## FeScSi(100) surface (P4/nmm, no. 129), t_film = 7.8 Å
HSE06 results
theoretical bandgap energy: 0.00 eV

## Ni4Zn (I4/m), (100) surface, 8.3 Å film
PBEsol results
net magnetization: 0.37 μB/atom

## Mg9In2Al (P4/mmm), neutral Al-on-In antisite, 48-atom cell
r2SCAN results
density of states within about 0.4 eV of the Fermi energy: 0.384 states/eV per atom

## Te8Ti5 (C2/m, no. 12), Ti_i (q = 0) center, 26-atom simulation cell
PBEsol results
density of states within about 0.4 eV of the Fermi energy: 0.848 states/eV per atom

## Bi2Pd(110) surface (Fm-3m, no. 225), t_film = 7.2 Å
PBEsol+DMFT results
largest local d moment surviving at long times in the paramagnet: 0.018 μB
maximum instantaneous local moment of a d shell: 0.706 μB
mass enhancement factor: 1.009

## CaMgZn2Al (I-4m2), neutral Mg interstitial, 25-atom cell
r2SCAN results
density of states within about 0.4 eV of the Fermi energy: 0.406 states/eV per atom

## Bi2O6S(001) surface (C2/c, no. 15), t_film = 3.9 Å
r2SCAN results
electron affinity χ: 2.30 eV

## CoFe3Mn(110) surface (Imm2, no. 44), t_film = 4.0 Å
HSE06 results
theoretical bandgap energy: 0.00 eV

## cesium hexachloroselenate(110) surface (Fm-3m, no. 225), t_film = 14.5 Å
optB88-vdW results
electron affinity χ: 3.93 eV

## Bi3Sr2 (C2/m, no. 12), Ge_Bi center (9-fold site), 1/15 substitution
PET-MAD-S 1.6 (machine-learned potential) results
substitution energy E_sub: 0.72 eV

## In3As2Sb (Cmc21), (110) surface, 13.0 Å film
r2SCAN+D3(BJ) results
valence band maximum below the vacuum level: 5.03 eV

## NbS6Sn2 (C2/m, no. 12)
r2SCAN+rVV10 results
theoretical bandgap energy: 0.00 eV

## CaZnSn (F-43m), (110) surface, 9.3 Å film
optB88-vdW results
remark: doubtful
density of states within about 0.2 eV of the Fermi energy: 0.115 states/eV per atom

## OSn2Sr6 (P2_1/c, no. 14), Va_Sr (q = 0) center (site 2 of 3), 36-atom simulation cell
r2SCAN results
largest on-site spin moment: 0.024 μB

## NiO6PbSr3 (R-3c, no. 167)
HSE06 results
theoretical largest energy gap near the Fermi level: 2.166 eV
theoretical gap between the highest occupied and lowest unoccupied levels: 2.166 eV
largest on-site spin moment: 1.703 μB

## ordered YOBr0.5I0.5 (P4mm, no. 99), Se_Br center, 1/4 substitution
r2SCAN+D3(BJ) results
remark: doubtful: differences from other cells or methods may come from unequal k-meshes, smearings or other settings
largest on-site spin moment: 0.718 μB